Computed values

compound	symmetry	case	theory	remark	result
TaW3Mo3	Cm	-	DFT-LDA	-	density of states within about 0.2 eV of the Fermi level 0.462 states/eV per atom
Cu<sub>3</sub>Ag<sub>3</sub>Sn<sub>2</sub>	P4mm	-	LAK	-	density of states within about 0.2 eV of the Fermi level 0.277 states/eV per atom
hexagonal hafnium diboride	-	ε_[0001] = +0.8%, uniaxial	SCAN	-	density of states within about 0.2 eV of the Fermi level 0.096 states/eV per atom; energy relative to the unstrained cell 0.655 meV/atom; uniaxial stress, positive in tension 3.322 GPa
Mn<sub>6</sub>O	P-31m	ε_[0001] = +1.5%, uniaxial	DFT (PBE)	-	density of states within about 0.2 eV of the Fermi level 1.189 states/eV per atom
Y<sub>3</sub>Si<sub>2</sub>I	P-3m1	-	DFT (PBEsol)	-	density of states within about 0.2 eV of the Fermi level 0.327 states/eV per atom
PdCo7	Fmmm	-	DFT (PBEsol)	-	density of states within about 0.2 eV of the Fermi level 1.099 states/eV per atom; spin polarisation near the Fermi level -73.20 %; largest spin moment on one atom 1.731 μB
Zn<sub>3</sub>TlPAs<sub>2</sub>	P-6m2	-	WC	-	density of states within about 0.2 eV of the Fermi level 0.464 states/eV per atom
LaIn<sub>3</sub>	Pm-3m	-	WC	-	density of states within about 0.2 eV of the Fermi level 0.525 states/eV per atom
NiCoAl<sub>2</sub>	R3m	-	r2SCAN meta-GGA	doubtful	density of states within about 0.2 eV of the Fermi level 0.667 states/eV per atom
PbGe<sub>9</sub>	Imm2	-	DFT (PBEsol)	doubtful	density of states within about 0.2 eV of the Fermi level 0.061 states/eV per atom
Co<sub>2</sub>PtIrSi<sub>4</sub>	Pm	-	DFT-LDA	-	density of states within about 0.2 eV of the Fermi level 0.282 states/eV per atom
Ga<sub>2</sub>SSe<sub>2</sub>	P3m1	P = 3 GPa	PBE+D3	-	density of states within about 0.2 eV of the Fermi level 0.255 states/eV per atom